r²SCAN run on ZrVP [P4/nmm] finished: B_0 = 183 GPa